Computed values

When Re2O4Cl5 in P1 is calculated with r²SCAN+rVV10 shifted to the HSE06 gap, the n (λ = 589 nm, E at 55° to b) is 2.00, the n (λ = 589 nm, E at 26° to c) is 2.14 and the n (λ = 589 nm, E at 41° to b) is 2.17.

We ran r²SCAN+rVV10 shifted to the HSE06 gap on C10H7BrN2 in P21/c and found that its n (E ∥ b, λ = 589 nm) is 1.77, its n (λ = 589 nm, E at 4° to c) is 1.95 and its refractive index (589 nm, nearly ⊥ bc plane) is 2.02.

We ran r²SCAN+U+rVV10 shifted to the HSE06 gap on CrBr2·2H2O in C2/m and found that its n (E ∥ b, λ = 589 nm) is 1.72, its refractive index for 589 nm light polarised at an angle of 42° to the a-axis is 1.81 and its n (λ = 589 nm, E at 47° to c) is 1.87.

We ran r²SCAN+rVV10 shifted to the HSE06 gap on C9H16ClNO5 in P-1 and found that its n (λ = 589 nm, E at 58° to c) is 1.58, its refractive index for 589 nm light polarised at an angle of 40° to the a-axis is 1.75 and its n (λ = 589 nm, E at 32° to c) is 1.77.

We ran r²SCAN+rVV10 shifted to the HSE06 gap on C14H16O2Pd in C2221 and found that its refractive index for 589 nm light polarised parallel to the a-axis is 1.81, its n (E ∥ b, λ = 589 nm) is 2.37 and its refractive index at 589 nm for light polarized along c is 2.03.

When AgGaMo2O8 in P-3m1 is calculated with r²SCAN shifted to the HSE06 gap, the refractive index for 589 nm light polarised normal to the c axis is 2.02 and the refractive index at 589 nm for light polarized along c is 2.04.

We ran r²SCAN+rVV10 shifted to the HSE06 gap on C16H19NO4 in P21 and found that its n (λ = 589 nm, E at 16° to c) is 1.57, its refractive index for 589 nm light polarised at an angle of 29° to the a-axis is 1.75 and its n (E ∥ b, λ = 589 nm) is 1.88.

We ran r²SCAN shifted to the HSE06 gap on KAg2ZrF8 in P-1 and found that its n (λ = 589 nm, E at 16° to c) is 0.91, its refractive index for 589 nm light polarised at an angle of 22° to the a-axis is 1.52 and its n (λ = 589 nm, E at 30° to b) is 1.64.